Simulation summary

Compound & Space group & System & Functional & Remark & Result \\
\hline
C15 TiCo2 & - & - & HISS+SOC & without LO-TO splitting & highest-frequency Γ mode without LO–TO splitting 395 cm^-1 \\
CaZnOS & P63mc, no. 186 & ε_[11-20] = +1.5%, uniaxial & r2SCAN & - & mean atomic volume 17.4 Å³/atom \\
HfTiWPd & P4mm, no. 99 & - & SevenNet-0 (machine-learned potential) & - & softest optical mode frequency at q = 0 (negative if unstable) 70.85 cm^-1 \\
SnSiGe2 & P3m1, no. 156 & ε_[1-100] = +4.5%, uniaxial & GFN1-xTB (tight binding) & without LO-TO splitting & highest-frequency Γ mode without LO–TO splitting 343 cm^-1 \\